{"formula": "Na2FeC5N6H4O3", "sg": "Pnnm", "case": "-3% biaxial strain in the (001) plane, other dimensions held", "xc": "HSE06", "me* [m_0]": 8.87}
{"formula": "Hf1 O8 Ti3", "sg": "No. 12", "xc": "AM05", "remark": "doubtful", "me* [m_0]": 0.90}